| Crystal | Case | Functional | Remark | Harmonic vibrational wavenumber ν̃ [cm^-1] |
|---|---|---|---|---|
| amorphous SiO2 with 4.1 OH per nm² | band of the O-H stretch of hydrogen-bonded OH bonded to Hf (one mode per cell) at the reacting site before the step O-H* + O-Hf(OH)3* → (O)2Hf(OH)2* + H2O (earlier: HfCl4 binds at O-H and loses Cl as HCl, then H2O replaces the grafted group's Cl with OH, releasing HCl (three times)), 1.5 nm² cell | DFT (PBEsol) | such values missed their lab check in r2SCAN+rVV10; one small patch, and a learned potential made the glass | 3589 |